{"formula": "normal In-O bond near the interface of a-Al2O3 on a-InGaZnO4", "case": "3.3 Å into the amorphous InGaZnO4 from interface 2, total charge 0, reaction: In-O + NH3 → In-NH2 + H-O", "xc": "HISS", "remark": "one path at one site in one model; not checked against measurements", "EIS − E(site⁰) − E(NH3, gas) [eV]": 0.24, "apparent activation energy relative to the separated neutral site and gas-phase NH3 [eV]": 1.24, "relative energy of the final state (zero: separated neutral site and NH3 gas molecule) [eV]": 0.73}
{"formula": "a regular Si-Si bond near the interface of Si4O5N2 on Si(001)", "case": "1.0 Å into the Si from interface 1, total charge 0, reaction: Si-Si + NH3 → Si-NH2 + H-Si", "xc": "HISS", "remark": "one path at one site in one model; not checked against measurements", "EIS − E(site⁰) − E(NH3, gas) [eV]": -0.08, "apparent activation energy relative to the separated neutral site and gas-phase NH3 [eV]": 2.51, "relative energy of the final state (zero: separated neutral site and NH3 gas molecule) [eV]": 0.62}
{"formula": "normal C-C bond near the interface between SiO2 and the polar faces of 4H-SiC (model 4)", "case": "1.1 Å into the 4H-SiC from interface 1, the Si face, (0001), of 4H-SiC against SiO2, total charge 0, reaction: C-C + NH3 → C-NH2 + H-C", "xc": "HSE06 hybrid DFT", "remark": "one path at one site in one model; not checked against measurements", "EIS − E(site⁰) − E(NH3, gas) [eV]": 0.77, "apparent activation energy relative to the separated neutral site and gas-phase NH3 [eV]": 4.06, "relative energy of the final state (zero: separated neutral site and NH3 gas molecule) [eV]": 1.99}
{"formula": "normally bonded Si-Si pair near the interface between SiO2 and the (001) face of Si0.75Ge0.25 constrained to the Si in-plane lattice parameter", "case": "1.6 Å into the Si0.75Ge0.25 from interface 1, total charge 0, reaction: Si-Si + NH3 → Si-NH2 + H-Si", "xc": "r2SCAN meta-GGA", "remark": "one path at one site in one model; the start differs between HSE06 and r2SCAN; not checked against measurements", "EIS − E(site⁰) − E(NH3, gas) [eV]": 0.34}
{"formula": "an O vacancy near the interface of amorphous SiO2 on amorphous InGaZnO4 (model 2)", "case": "1.8 Å into the amorphous SiO2 from interface 1, total charge 0, reaction: Si-Si + NH3 → Si-NH2 + H-Si", "xc": "r2SCAN+rVV10", "remark": "one path at one site in one model; may include a change elsewhere in the stack; not checked against measurements", "EIS − E(site⁰) − E(NH3, gas) [eV]": -0.39, "relative energy of the final state (zero: separated neutral site and NH3 gas molecule) [eV]": -2.54}